Simulation summary

[DFT-PBEsol] (Zn, Hf)-codoped w-AlN with Zn on 8.33% and Hf on 8.33% of cation sites, (0001) layer biaxially strained by +1%, one quasi-random Al40Zn4Hf4N48 structure, one polar domain (remark: not checked against measurements): elastic stiffness C11 = 325 GPa, elastic stiffness C12 = 128 GPa, elastic stiffness C13 = 114 GPa, elastic stiffness C33 = 271 GPa, elastic stiffness C44 = 102 GPa
[DFT-r2SCAN] ZrO2:(Y,Ta) in the polar Pca2₁ phase, on 6.25% and 6.25% of cation sites respectively, (001) layer strained biaxially by -2%, random alloy modelled by a single Zr28Y2Ta2O64 SQS, no domain walls, long axis as 1 and polarization direction as 3, fluorite taken as the nonpolar reference (remark: not checked against measurements): elastic stiffness C11 = 426 GPa, elastic stiffness C22 = 393 GPa, elastic stiffness C33 = 402 GPa, elastic stiffness C23 = 146 GPa, elastic stiffness C13 = 133 GPa, elastic stiffness C12 = 187 GPa
[DFT-PBEsol] Pca2₁ Hf0.5Zr0.5O2 with 3.12% Ba on cation sites, compensated by vacancies on 1.56% of O sites, (001) layer strained biaxially by -2%, random alloy modelled by a single Zr16Hf15BaO63 SQS, no domain walls, long axis as 1 and polarization direction as 3, fluorite taken as the nonpolar reference (remark: not checked against measurements): elastic stiffness C11 = 418 GPa, elastic stiffness C22 = 355 GPa, elastic stiffness C33 = 378 GPa, elastic stiffness C23 = 133 GPa, elastic stiffness C13 = 133 GPa, elastic stiffness C12 = 181 GPa
[DFT-HSE06] wurtzite Al0.75Sc0.25N with substitutional Be (2.08% of cations) and substitutional O (2.08% of anions), fully relaxed, single Al35Sc12BeN47O SQS, single domain (remark: not checked against measurements): elastic stiffness C11 = 327 GPa, elastic stiffness C12 = 145 GPa, elastic stiffness C13 = 128 GPa, elastic stiffness C33 = 241 GPa, elastic stiffness C44 = 107 GPa
[r²SCAN+rVV10] ZrO2:(Al,W) in the polar Pca2₁ phase, on 6.25% and 3.12% of cation sites respectively, unstressed, one Zr29Al2WO64 special quasi-random structure, single-domain, long axis labelled 1, positive 3 along the polarization relative to the fluorite parent phase (remark: not checked against measurements): elastic stiffness C11 = 293 GPa, elastic stiffness C22 = 365 GPa, elastic stiffness C33 = 371 GPa, elastic stiffness C23 = 121 GPa, elastic stiffness C13 = 85 GPa, elastic stiffness C12 = 112 GPa
[DFT-PBEsol] polar orthorhombic (Pca21) ZrO2 with Al on 6.25% of the cation sites and F on 3.12% of the anion sites, stress-free, one quasi-random Zr30Al2O62F2 cell, single domain, axis 1 the long one and 3 along the polarization as counted from fluorite (remark: not checked against measurements): elastic stiffness C11 = 317 GPa, elastic stiffness C22 = 361 GPa, elastic stiffness C33 = 363 GPa, elastic stiffness C23 = 126 GPa, elastic stiffness C13 = 96 GPa, elastic stiffness C12 = 125 GPa
[DFT (LDA)] wurtzite ZnS with Ca on 16.7% of the cation sites, stress-free, one quasi-random Zn40Ca8S48 cell, single domain (remark: not checked against measurements): elastic stiffness C11 = 96 GPa, elastic stiffness C12 = 55 GPa, elastic stiffness C13 = 47 GPa, elastic stiffness C33 = 80 GPa, elastic stiffness C44 = 21 GPa
[DFT-HSE06] anion-substituted WZ Al0.75Sc0.25N ([As] = 8.33% of anions), fully relaxed, single Al36Sc12N44As4 SQS, single domain (remark: not checked against measurements): elastic stiffness C11 = 307 GPa, elastic stiffness C12 = 144 GPa, elastic stiffness C13 = 109 GPa, elastic stiffness C33 = 243 GPa, elastic stiffness C44 = 96 GPa